Calculated properties

We ran r²SCAN on Cu in Fm-3m, no. 225 ([111] tensile test at a constant confining pressure of 4 GPa, other stresses relaxed, stress and strain measured from the hydrostatically compressed state) and found that its transverse strain ε$_⊥$ orthogonal to [1-10] and the load under an applied tensile strain of 1% is -0.3 %, its transverse strain ε$_⊥$ orthogonal to [1-10] and the load under an applied tensile strain of 2.5% is -0.6 %, its transverse strain ε$_⊥$ orthogonal to [1-10] and the load under an applied tensile strain of 5% is -1.1 %, its transverse strain ε$_⊥$ orthogonal to [1-10] and the load under an applied tensile strain of 7.5% is -1.5 % and its transverse strain ε$_⊥$ orthogonal to [1-10] and the load under an applied tensile strain of 10% is -1.9 %. When a Zn atom (bonded to 4 O; 2.58 Å from the defect) at interstitial H (charge +1; as a hydroxyl; nearest metals Zn at 2.5 Å, Ga at 2.6 Å, Zn at 2.6 Å, In at 2.6 Å and In at 2.8 Å) in underdense amorphous InGaZnO$_4$ of density 4.75 g/cm³ is calculated with HSE06 on r2SCAN geometries (remark: such values missed their lab check; a learned potential made the glass; the sign means little, as η is near 1), the ⁶⁷Zn quadrupolar coupling constant C_Q is 15.6 MHz. When NO_ads → N_ads + O_ads on NiAl(110), Al/Ni-terminated is calculated with r2SCAN+rVV10//rev-vdW-DF2 (remark: the same calculation in rev-vdW-DF2 missed its lab check), the forward activation barrier from the adsorbed reactant is 0.28 eV. When a suspended 4-cation-layer-thick TiO$_2$ membrane cut parallel to the (101) plane of anatase (I41/amd) (cell: 2×1, cell area: 39 Å², H$_2$O uptake: 5 per face per cell) is calculated with r2SCAN on r2SCAN+rVV10 geometries (remark: the same calculation in r2SCAN+rVV10 missed its lab check), the surface energy per unit area (mean of both faces, relative to the crystal and free H2O at 0 K) is -0.9 J/m² and the adsorption energy per H$_2$O relative to the bare film (negative if favorable) is -0.772 eV. We ran GGA-PBEsol on the band of the N-H stretch of NH2 bonded to Hf and Si (the lower in wavenumber of 2 such; one mode per cell) at the reacting site after the step N-H* + HfCl4 → N-HfCl3* + HCl on α-cristobalite SiO2(101) with 4.9 NH2 per nm² (1.6 nm² cell) (remark: not checked against measurements; one of several forms of this termination; the product may have lower forms) and found that its IR intensity per cell with the field normal to the surface is 0.2 km/mol. We ran r²SCAN on diffusion of Cl along the Σ3 (111) symmetric tilt grain boundary with a [1-10] tilt axis in bcc W (remark: this method missed its lab check) and found that its E(substitutional Cl) − E(most stable Cl state there) is 0.37 eV and its relative energy of the Cl interstitial or interstitialcy, referenced to the most stable Cl state there is 0.00 eV. We ran r²SCAN on an ordered alloy with Ge on 1 of 16 Si sites in Si in Fd-3m (neutral Si15Ge cell of symmetry F-43m) and found that its average lattice parameter a referred to the host unit cell is 5.453 Å and its volume difference from the pure host crystal per germanium atom is 2.3 Å³. When an In atom (neighbours O at 2.05, 2.06, 2.10 and 2.15 Å; nearest metal Zn at 3.22 Å; 5.03 Å from the defect) at an O vacancy (charge +1; the missing O was bonded to 2 In and 1 Ga; nearest metals In at 1.9 Å, In at 2.1 Å, Ga at 2.3 Å, In at 3.3 Å and In at 3.7 Å) in amorphous phase of In-Ga-Zn-O with 3:1:2 cation stoichiometry is calculated with HSE06 on r2SCAN geometries (remark: a learned potential made the glass; it may ionize in a larger cell; this form is never the stable one in HSE06), the local s spin magnetization inside the PAW sphere is 0.002 electrons, the atomic p spin population (PAW sphere) is 0.001 electrons and the d component of the site-projected spin magnetisation (PAW sphere) is 0.000 electrons. When the elementary step cyclo[CH$_2$CH$_2$CHCHCH]* → CpH* + H* over Ru(0001) is calculated with harmonic transition-state theory on rev-vdW-DF2 (remark: this method missed its lab check on barriers), the log₁₀ of the forward rate constant k$_f$ (s⁻¹) at 200 °C is 10.8, the log₁₀ of the forward rate constant k$_f$ (s⁻¹) at 300 °C is 11.3, the log₁₀ of the forward rate constant k$_f$ (s⁻¹) at 400 °C is 11.6 and the 300 °C reverse rate constant per site at unit coverages, log10(k/s⁻¹) is 5.9. When interstitial C in diamond-cubic Ge in Fd-3m (at the measured lattice, charge 0, atom: C with 3 Ge at 1.85 to 1.92 Å, part of the defect) is calculated with PBEsol ΔSCF on r2SCAN geometries (remark: such values missed their lab check; the ground state's spin is unsure; one k-point can split like atoms by about 0.3 eV; less sure, as charge may have moved towards the hole), the C 1s core-level binding energy shift relative to substitutional C on the Ge site in charge state 0 is -1.92 eV. We ran r2SCAN+rVV10 on an isolated slab with 2 metal-atom layers built from bulk ferroelectric Pca21 HfO$_2$ in the (010) orientation (polar along c, each face carrying 2 × 2 F in place of 2 O per 26 Å²) (remark: not checked against measurements; the film left that phase as it relaxed, and what it became depends on the search) and found that its mean d(M–F_2c) at the surface is 2.10 Å, its mean net Bader charge of surface F coordinated to 2 metal atoms is -0.74 e, its mean d(M–O_3c) at the surface is 2.06 Å and its mean net Bader charge of surface O coordinated to 3 metal atoms is -1.28 e. When Si3Ge (P-4m2) with Sb on 4.17% of the Si sites (1.5×10²¹ cm⁻³) (ordered alloy, periodic array of neutral dopants, site beside 2 Si and 2 Ge, at the undoped r2SCAN lattice, site symmetry mm2, no spin-orbit coupling) is calculated with TASK on r2SCAN geometries (remark: not checked against measurements; another form is close in energy, and other methods may prefer it), the Fermi level position above the conduction band edge of the undoped host in the rigid-band approximation (RBA) at the same electron count is 0.611 eV and the density of states at the Fermi energy for a rigid-band model of the pristine host with equal electron density is 6.1e+21 per eV per cm³. When the reaction Mg(NH3)2* + 2 Cl* → Mg vacancy + MgCl2(NH3)2(g) at a top Mg atom (originally bonded to 5 Cl) on MgCl$_2$ (10-14) (periodic surface cell, 1.56 nm² in area) is calculated with ωB97M-V//r2SCAN+rVV10 (remark: not checked against measurements; a state may be metastable), the desorption energy of the volatile etch product is 2.89 eV. When an O atom (bonded to 3 In and 1 Zn at 2.02 to 2.35 Å) in amorphous phase of In-Ga-Zn-O with 2:2:1 cation stoichiometry (pristine, quenched model 2) is calculated with HSE06 on r2SCAN geometries (remark: such values missed their lab check; a learned potential made the glass), the C_Q(¹⁷O) is -2.54 MHz. We ran r²SCAN on the antipolar Pbca phase of ZrO$_2$ with 3.12% Ce substitution on the cation sublattice (fully relaxed, single Zr$_{31}$CeO$_{64}$ SQS) (remark: not checked against measurements) and found that its computed electronic band gap (counting any defect levels) is 2.5 eV. When an isolated 3.05 nm thick (110) slab of NiSi$_2$ in Fm-3m, no. 225 (number of atomic layers: 16, T: 300 K, transport axis: [001]) is calculated with RPBE on rescaled r2SCAN geometries (remark: not checked against measurements), the ballistic conductance per width G/W at -0.2 eV relative to the Fermi level is 17.6 G₀/nm, the ballistic conductance per width G/W at -0.1 eV relative to the Fermi level is 19.2 G₀/nm, the ballistic conductance per width G/W at +0.1 eV relative to the Fermi level is 21.2 G₀/nm and the ballistic conductance per width G/W at +0.2 eV relative to the Fermi level is 23.2 G₀/nm. When the reaction Ru(acac)3* → Ru(acac)2* + acac* on Ru/Si-terminated CsCl-type RuSi(110) (acac: acetylacetonate) is calculated with rev-vdW-DF2 (remark: DFT didn't follow the whole path), the ruthenium-oxygen distance in the activated complex (bond being broken) is 2.06 Å, the absolute value of the transition-state imaginary frequency, frozen slab is 98 cm-1, the net atomic Bader charges summed over the adsorbate in the transition state is -0.42 e and the zero-point vibrational energy correction to the forward reaction barrier is -0.02 eV. We ran r2SCAN+rVV10 on a gain peak (mostly the O-H stretch of OH bonded to two Zr) in the infrared difference spectrum (after less before, reacting groups only, field normal to the surface, 20 cm-1 line width) of the step O-H* + MoO2Cl2 → O-MoO2Cl* + HCl on hydroxylated monoclinic ZrO2(-111), with 4.5 bridging OH per nm² (1.3 nm² cell) (remark: not checked against measurements; the product may have lower forms) and found that its IR intensity gain per cell, expressed as a single line of equal peak height is 19 km/mol. We ran HSE06 on r2SCAN geometries on Sb-doped 4H-SiC (P6₃mc, 1.56% of Si sites substituted, 7.6×10²⁰ cm⁻³) (periodic neutral impurity centers of 3m symmetry, hexagonal site with a first shell of 4 C, pristine r2SCAN lattice vectors, non-SOC calculation) (remark: not checked against measurements; another form is close in energy, and other methods may prefer it) and found that its dopant-induced VB edge shift (host-core reference) is -0.029 eV, its valence-band-edge spectral weight after doping is 99 %, its Sb share of the VB edge is 0.6 %, its E$_C$(doped) − E$_C$(undoped) with the host cores aligned is -0.076 eV, its unfolded spectral weight of the conduction band minimum is 97 % and its percentage contribution of antimony to the conduction band minimum (CBM) is 5.9 %. We ran HSE06 (partly with r2SCAN force constants) + T-matrix and Boltzmann transport on $\mathrm{H_{C}}$ in 3C-SiC (uncharged, unpaired electrons: 1, H shifted off its ideal site, 1E20 defects per cm³) (remark: the same calculation in r2SCAN missed its lab check; leaves out scattering by the defect's spin or reorientation; from a small supercell, whose images affect the defect strongly) and found that its average phonon-defect relaxation rate 1/τ at 2 THz, force-constant change only is 1.5 ns⁻¹, its average phonon-defect relaxation rate 1/τ at 3 THz, force-constant change only is 41 ns⁻¹, its average phonon-defect relaxation rate 1/τ at 4 THz, force-constant change only is 140 ns⁻¹, its average phonon-defect relaxation rate 1/τ at 6 THz, force-constant change only is 190 ns⁻¹, its average phonon-defect relaxation rate 1/τ at 8 THz, force-constant change only is 190 ns⁻¹ and its average phonon-defect relaxation rate 1/τ at 12 THz, force-constant change only is 120 ns⁻¹. When O migration by the interstitial mechanism in IrAl in Pm-3m (under 1 bar each of H2O and H2, as if the solution stayed dilute and no compound formed) is calculated with RPBE + harmonic transition-state theory on rescaled r2SCAN geometries and vibrations (remark: not checked against measurements; the real crystal is probably full of vacancies, unlike this ideal one), the common logarithm of the permeability coefficient in atoms per metre per second at 100 °C is -27.9, the common logarithm of the permeability coefficient in atoms per metre per second at 400 °C is -6.4 and the common logarithm of the permeability coefficient in atoms per metre per second at 800 °C is 3.7. When Rh(211) with adsorbed SiOC(CF$_3$)(CHC(CF$_3$)(O)) is calculated with rev-vdW-DF2, the largest C-F bond length inside the adsorbate is 1.36 Å. We ran r²SCAN on the recoil ejection of N from the surface of bare ZrN(100) (kick along the outward normal to the N atom, which has 5 N-Zr bonds to the surface and is outermost, 0.84 nm² cell at 0 K) (remark: not checked against measurements) and found that its single-point removal energy of neutral N with no geometry optimization is 8.38 eV. When the band of the symmetric Si-Cl stretch of Cl bonded to Si (mixed with the Si-Si stretch of SiH bonded to two Cl and Si; one mode per cell) at the reacting site after the step SiH2Cl2(g) → SiHCl2* + H* (at the two atoms of one dimer (bare Si and bare Si)) on clean Si0.25Ge0.75(001)-2×1 (computational cell 2.5 nm² in area) is calculated with GGA-PBEsol (remark: the product may have lower forms), the average length of the stretching bonds is 2.063 Å.